Formula	Case	Theory	Remark	Work function with the adsorbate [eV]
bare Al(111) slab	intact adsorbed hexafluorobutadiene, coverage 0.91 per nm²	r2SCAN on r2SCAN+rVV10 geometries	at best metastable, as a reacted form is lower	5.11
TiN(111), with a full layer of NH in the places of the next N	intact adsorbed HfCl4, coverage 1.08 per nm²	r2SCAN on r2SCAN+rVV10 geometries	an idealized termination	5.77